First-principles data

Within PBEsol+SOC, Hf2ZrVN4 (Pmmm) is found to have a density of states within about 0.2 eV of the Fermi energy of 0.449 states/eV per atom, a largest on-site spin moment of 1.299 μ_B and a maximum magnitude of the site-projected orbital moment of 0.019 μ_B.

GeInLaZn2 (Imm2, orthorhombic) was studied in DFT-r2SCAN, where its density of states within about 0.2 eV of the Fermi energy equals 0.369 states/eV per atom, its direction-averaged ω_p equals 3.252 eV and its direction-averaged resistivity scaling figure of merit (ρ_0λ) equals 28.91 10⁻¹⁶ Ω m².